Simulation summary

rhombohedral Cr2Ta2O11 [R-3m]
functional: mBJ
calculated E_g (mBJ): 2.50 eV

trigonal BiSc15In32O72 [P3]
functional: mBJ
calculated E_g (mBJ): 2.93 eV